Computed values

Crystal & System & Theory & Remark & Magnetic moment summed over the atomic spheres of the TiCl$_3$ at 30.45 fs [μB] & Magnetic moment summed over the atomic spheres of the TiCl$_3$ at 66.94 fs [μB] & Magnetic moment summed over the atomic spheres of the TiCl$_3$ at 131.5 fs [μB] & Magnetic moment summed over the atomic spheres of the TiCl$_3$ at 235.36 fs [μB] & Magnetic moment summed over the atomic spheres of the TiCl$_3$ at 330.79 fs [μB] \\
\hline
bare TiN(100) + 16.8 Cl/nm² & recoil ejection of TiCl3 from the surface, single trajectory, recoil energy 2.662 eV, whole TiCl$_3$ group kicked along the outward surface normal, 3 Ti–Cl bonds to the surface, group's Ti atom 1.69 Å below the topmost atom, 0.71 nm² cell, 0 K & r2SCAN molecular dynamics & may be off, as the trajectory didn't conserve energy well & 0.00 & 0.00 & 0.55 & 0.77 & 0.76 \\